At the HSE06 level, a film, in (010) orientation, of PdMgF4 (about 13 Å thick ({110} on the underlying tetragonal axes), with H for the outermost F) shows a density of states N(E) averaged over approximately EF ± 0.2 eV of 0.243 states/eV per atom.
At the PBEsol level, neutral antisite P on the Sb sublattice in Al2GaP2Sb (space group #8) (54-atom cell) shows a theoretical maximum bandgap in the neighbourhood of the Fermi energy of 0.798 eV and a theoretical gap between the highest occupied and lowest unoccupied levels of 0.798 eV.
According to r²SCAN, the (1 0 0) surface plane of SnBe2GeP4 (space group #82) (13.2 Å film) (remark: doubtful: the cells may differ in a second way, such as a distortion that only some of them made, so their differences needn't come from the stated change) has an electron affinity χ of 5.01 eV.
At the LAK level, the (0 1 0) surface plane of Ge6TeSe5 (space group #8) (11.9 Å film) (remark: doubtful: it includes the strain energy of another functional's geometry) shows a surface energy γ of 0.23 J/m2.
At the vdW-DF2 level, the (100) surface of SrAu2SnS4 (space group I222) (12.9 Å film) (remark: doubtful: it includes the strain energy of another functional's geometry) shows a surface energy γ of 0.42 J/m2.
According to PBEsol, Nb3Te4 (space group #176) has a density of states N(E) averaged over approximately EF ± 0.4 eV of 0.439 states/eV per atom.
At the OFR2 level, a neutral N vacancy (next to 5 Ti and 1 V) in Ti5VC3N3 (space group Pm) (24-atom cell, from the pure elements) (remark: doubtful: it includes the strain energy of another functional's geometry) shows a ΔEf of 2.75 eV.
At the r²SCAN level, the (1 0 0) surface plane of Sn6AuPdSb2 (space group #5) (11.6 Å film) (remark: doubtful: the cells may differ in a second way, such as a distortion that only some of them made, so their differences needn't come from the stated change) shows an E_vac − EF of 4.20 eV.
At the r²SCAN level, BiIn2SbTe4 (space group #10) shows an a-axis lattice constant of 7.803 Å, a b of 4.516 Å and a c of 7.906 Å.
At the optPBE-vdW level, the (0 0 1) surface plane of SnInSe3 (space group #2) (14.4 Å film) shows an E_vac − EF of 5.27 eV.
According to HSE06, Bi2GaZr3Hf3 (space group #189) (remark: doubtful: it includes the strain energy of another functional's geometry) has a formation energy per atom of -0.51 eV atom⁻¹.
At the r²SCAN level, a neutral native Ga interstitial in Ga3CaBa3 (space group #194) (42-atom cell, from the pure elements) shows a ΔEf of 0.40 eV.
According to r²SCAN, the (10-10) surface plane of GaIrSc (space group #189) (12.1 Å film) has a surface energy γ of 1.73 J/m2.
At the HSE06 level, AuIrY2C (space group #123) shows a density of states N(E) averaged over approximately EF ± 0.4 eV of 0.270 states/eV per atom, a Hill-averaged shear modulus GH of 65.94 GPa, a VRH Young's modulus of 169.2 GPa, a c11 of 217.8 GPa, a c12 of 45.07 GPa and a c13 of 61.19 GPa.
According to HSE06, a neutral Zr-on-Sr antisite in Sr2Ag2ZrS5 (space group C2/m) (30-atom cell) (remark: doubtful) has a theoretical maximum bandgap in the neighbourhood of the Fermi energy of 0.896 eV.
According to PBEsol, Co3Cu4 (space group R3) has a ρ of 9.366 g/cm3, an avg. NN distance rNN of 2.456 Å, an a-axis lattice constant of 6.593 Å, a c of 6.089 Å and a mean Co–neighbor distance (12 nearest neighbors) of 2.487 Å.
At the HSE06 level, the (101) surface of CaCoF4 (space group I41/a) (9.4 Å film) shows an avg. NN distance rNN of 2.037 Å, a film thickness t from the outermost nuclear positions of 8.625 Å and a minimum interatomic distance of 1.968 Å.
According to PET-OMat-S (machine-learned potential), Co3VSe4 (space group #215) has a formation energy per atom of -0.33 eV atom⁻¹.
According to rMS-RPBEl, the (0001) surface of Co2GaGe2 (space group P-3m1) (9.4 Å film) (remark: doubtful: it includes the strain energy of another functional's geometry) has a surface energy γ of 1.18 J/m2.
At the HSE06 level, MnSn2 (space group I4/mcm) shows a density of states N(E) averaged over approximately EF ± 0.4 eV of 0.448 states/eV per atom, a spin polarisation in the vicinity of the Fermi level of -20.21 % and a largest on-site spin moment of 4.285 μB. Experiment gives it an ordered moment of 2.33 μB (tetragonal, for Mn, 4.2 K).
According to PBEsol, AuCu3Ni10Ir2 (space group #47) has a ρ of 12.27 g/cm3, an avg. NN distance rNN of 2.493 Å, an a-axis lattice constant of 5.055 Å, a b of 5.150 Å, a c of 7.064 Å and a mean Cu–neighbor distance (12 nearest neighbors) of 2.522 Å.
At the PBEsol level, In2Pd8La (space group #2) (remark: doubtful: it relaxed to a cell whose proportions differ from the given one's by over 8%) shows a min. optical phonon freq. at Γ (imag. as negative) of 68.64 1/cm.
According to r²SCAN+SOC, a neutral missing C atom in Lu5Ge3C (space group #193) (36-atom cell) has a density of states N(E) averaged over approximately EF ± 0.4 eV of 0.316 states/eV per atom.
At the HSE06 level, a (110) film of LuCd (about 13 Å thick, with Hg for the outermost Cd) shows an E_vac − EF of 3.81 eV.
According to PBEsol, Mg3CdZn2Te3S3 (space group Pm) has a ρ of 4.181 g/cm3, an avg. NN distance rNN of 2.490 Å, an a-axis lattice constant of 7.236 Å, a b of 4.225 Å, a c of 20.78 Å and a cell angle beta (conventional cell) of 96.29 °.
According to PBEsol, O-site S in tetragonal spinel Rh2NiO4 (1 in 16) has a substitution energy E_sub of 0.83 eV.
At the TASK level, neutral antisite Ag on the P sublattice (site 1 of 3) in Cu3AgSr2P4 (space group #115) (30-atom cell) shows a density of states N(E) averaged over approximately EF ± 0.4 eV of 0.291 states/eV per atom.
According to HSE06, a neutral Ge interstitial in YAlGe2O7 (space group C2) (33-atom cell) has a maximum change in position of a host atom of 1.365 Å.
According to HSE06, the (0 1 0) surface plane of SnPb3Se2Te2 (space group #8) (6.6 Å film) has an avg. NN distance rNN of 2.806 Å, a film thickness t from the outermost nuclear positions of 4.552 Å and a minimum interatomic distance of 2.621 Å.
At the PBEsol level, Mg substituting for Ti in TiTa2Sb (space group P42/mmc) (1 in 8) shows a substitution energy E_sub of 1.28 eV.
According to r²SCAN+SOC, a neutral missing Ge atom in La8Ge3Se5 (space group #166) (32-atom cell) has a density of states N(E) averaged over approximately EF ± 0.4 eV of 0.415 states/eV per atom.
According to LDA, Al4TaTi (space group #63) has a density of states N(E) averaged over approximately EF ± 0.4 eV of 0.449 states/eV per atom.